Q: What does r²SCAN+rVV10 give for TaI3Br in P-1?
A: The mass per unit volume is 6.13 g/cc, the formation energy ΔE$_{cp}$ relative to the most competing phases is 8 meV/atom and the cohesion energy is 3.50 eV/atom.

Experimentally, HfO2 (monoclinic, P21/c) has a cohesive energy of 7.81 eV per atom (atomization enthalpy at 298 K, thermochemical cycle). Experimentally, HfO2 (phase not stated) has a density of 10.2 g/cm³.
Task: estimate the DFT (r2SCAN) result for HfO2 in Pca21.
Answer: mass per unit volume 10.47 g/cc, formation energy ΔE$_{cp}$ relative to the most competing phases 20 meV/atom and cohesion energy 7.80 eV/atom